DFT results

SrMgH4 (space group Cmc21), La_Sr, site fraction 1/8 / HSE06 (remark: doubtful: a missing or small moment may come from starting with too little spin, or none) / computed widest gap near the Fermi level: 3.181 eV / computed gap between filled and empty levels: 0.000 eV
La3ZnCd2Ga9 (space group F222) / BEEF-vdW / formation energy: -0.5 eV/atom
BaPd4SnP2 (space group P4/mmm), V_P^0, 32-atom supercell / r2SCAN+SOC / density of states within about 0.4 eV of the Fermi level: 0.523 states/eV per atom
Sc3RhCo2Ge3 (space group Amm2) / PBEsol / volume: 15 Å³/atom
V4Al5 (space group I4/mmm) / PET-OMat-S (machine-learned potential) (remark: without LO-TO splitting) / highest zone-center phonon: 361 cm-1
ordered Sc0.5Ga0.25Al0.25N (space group I-4), V_Al^0, supercell size: 32 atoms, reference: pure elements / PBEsol / formation energy: 9.5 eV
(0001) MgCu2Zn4 surface (space group R-3m), 6.2 Å thick / LDA / work function: 4.5 eV
VMoTaO6 (space group P-421m) / PBEsol+DMFT / largest lasting moment of a d shell in the paramagnet: 0.686 μB / largest instantaneous moment of a d shell: 1.739 μB / mass enhancement of the quasiparticles: 1.644
ordered AuN2Te0.5Se0.5 (space group P1) / HSE06+D3(BJ) / formation energy: 0.1 eV/atom
ZnMoO4 (space group P2/c), Mg substituting for Zn, 1 in 8 / LDA (remark: doubtful: it includes the strain energy of another functional's geometry) / substitution energy: -2.9 eV
RuPtNi2Al4 (space group P4/mmm), Cu substituting for Ni (site 1 of 2), 1 in 8 / LDA / density of states within about 0.4 eV of the Fermi level: 0.380 states/eV per atom
K2HfPoO6 (space group Fm-3m), Ta substituting for Hf, 1 in 4 / r²SCAN / lattice constant a: 8.219 Å / mean distance from the doped site to its 6 nearest neighbours: 1.990 Å / change in volume per atom: 0.396 %